DFT results

Compound & System & Method & Remark & Standard deviation over atoms of the initial-state Zn 1s shift [eV] & Lowest initial-state Zn 1s binding-energy shift (relative to their mean) [eV] & Highest initial-state Zn 1s binding-energy shift (relative to their mean) [eV] \\
\hline
a-InGaZnO4 cooled at a rate of 270 × 10¹² K/s & 24 Zn atoms, pristine structure from quench run 7 & r2SCAN meta-GGA & not checked against measurements; a learned potential made the glass & 0.19 & -0.34 & 0.41 \\